Computed values

crystal; symmetry; system; theory; remark; substitutional energy [eV]
cubic Pd3In; Pm-3m; Nb dopant on an In site (Nb(In)), 1 out of 8; HSE; doubtful; -0.82
La4GaSn3; Pmm2; Pb substituting for Sn (site 2 of 3), 1 in 12; WC; doubtful: it includes the strain energy of another functional's geometry; 0.47
CdZn7S7Se; P3m1; P substituting for Se, 1 in 4; GGA-PBEsol; -; 1.40
TaWS3Se; -; N dopant on a S site (N(S)) (site 1 of 3) in a sheet, 1 out of 18; GGA-PBEsol; -; 1.43
ScPt2Ag; I4/mmm; Hf substituting for Sc, 1 in 8; PET-MAD-S 1.6 (machine-learned potential); -; 0.05
cubic Sr2AlNbO6; Fm-3m; Sb dopant on a Nb site (Sb(Nb)), 1 out of 4; HSE; doubtful: it includes the strain energy of another functional's geometry; 5.18
orthorhombic SbAsTe3; Pnma; Bi dopant on a Te site (Bi(Te)) (next to 1 As and 2 Sb), 1 out of 24; PBEsol+D3(BJ); doubtful: it includes the strain energy of another functional's geometry; 0.48
tetragonal La2Ag3InAl4; P-4m2; Cd dopant on an Ag site (Cd(Ag)) (5-fold site), 1 out of 12; PET-OMAD-S (machine-learned potential); -; 0.32
In7Te10; R32; Cu substituting for Te (site 4 of 5), 1 in 20; r²SCAN; -; 3.07
Pb4Sn2S3Se3; P1; Bi substituting for Sn (next to 2 S and 4 Se), 1 in 4; DFT-LDA; doubtful: it includes the strain energy of another functional's geometry; 0.58
L12 PdCu3; -; vanadium dopant on a Pd site, 1 out of 8; GGA-PBEsol; -; 1.43
trigonal GeBi4STe6; P-3m1; Sn dopant on a Bi site (Sn(Bi)) (next to 6 Te), 1 out of 12; r2SCAN+rVV10; -; 0.21
rhombohedral BeHgS2; R3m; Sb dopant on a Hg site (Sb(Hg)), 1 out of 13; r2SCAN+SOC; doubtful: it includes the strain energy of another functional's geometry; 1.42
trigonal InAl5As2Sb4; P3m1; Se dopant on a Sb site (Se(Sb)) (site 3 of 4), 1 out of 12; HSE; doubtful: it includes the strain energy of another functional's geometry; 0.05
monoclinic Ga7P4As3; Cm; Hg dopant on a Ga site (Hg(Ga)) (site 7 of 7), 1 out of 14; PET-MAD-S 1.6 (machine-learned potential); -; 1.55
tetragonal Pb2CdSnTe4; P4mm; Cl dopant on a Te site (Cl(Te)) (next to 1 Cd, 1 Pb and 4 Sn), 1 out of 16; MACE-MPA-0 (machine-learned potential); -; -0.86
trigonal Sc9In3N2; P-3m1; Bi dopant on an In site (Bi(In)) (site 2 of 2), 1 out of 6; DFT-LDA; doubtful: it includes the strain energy of another functional's geometry; 0.07
monoclinic Ag2TeS2Se; Cc; Bi dopant on a Te site (Bi(Te)), 1 out of 8; r2SCAN+SOC; doubtful: it includes the strain energy of another functional's geometry; 0.00
1T-ZrTe2; P-3m1; Pd substituting for Zr, 1 in 9; PET-OMat-S (machine-learned potential); doubtful: it includes the strain energy of another functional's geometry; 2.69
LaAgSb; P63/mmc; Bi substituting for Sb, 1 in 12; r2SCAN+rVV10+SOC; -; 0.55
monoclinic HfSnS2Te2; Cm; As dopant on a Te site (As(Te)) (site 3 of 3), 1 out of 12; PET-OMat-S (machine-learned potential); -; 0.96
hexagonal Mg9Si5; P6_3/m; Al dopant on a Si site (Al(Si)) (site 2 of 3), 1 out of 10; HSE; -; 0.75
kesterite Cu2ZnSnS4; -; C dopant on a S site (C(S)), 1 out of 16; DFT-LDA; doubtful: it includes the strain energy of another functional's geometry; 4.52
tetragonal GeSe2; I-42d; Sn dopant on a Se site (Sn(Se)), 1 out of 32; GGA-PBEsol; -; 0.68
monoclinic Cu2Cr3TaS8; P2/m; Co dopant on a Cu site (Co(Cu)), 1 out of 4; PET-OMat-S (machine-learned potential); not the ground state; 0.17
brownmillerite Ca2Al2O5; -; Na dopant on a Ca site (Na(Ca)), 1 out of 8; SCAN+rVV10; doubtful: it includes the strain energy of another functional's geometry; 4.58
triclinic Ag2W2O7; P-1; Mo dopant on a W site (Mo(W)) (5-fold site), 1 out of 8; GGA-PBEsol; -; 0.71
infinite-layer SrCuO2; P4/mmm; F substituting for O, 1 in 16; SevenNet-0 (machine-learned potential); -; -1.55
hexagonal La3TiAlS7; P6_3; Se dopant on a S site (Se(S)) (site 3 of 3), 1 out of 14; r2SCAN+rVV10; doubtful: it includes the strain energy of another functional's geometry; 0.44
tetragonal LaY4In5; P4/mmm; Sc dopant on an Y site (Sc(Y)) (site 1 of 2), 1 out of 16; HSE; doubtful: it includes the strain energy of another functional's geometry; 0.29
L10 VIr; P4/mmm; As substituting for Ir, 1 in 16; r²SCAN; -; 0.50
monoclinic SnGe7Se3Te5; Pm; S dopant on a Te site (S(Te)) (site 2 of 5), 1 out of 10; r²SCAN; -; -0.30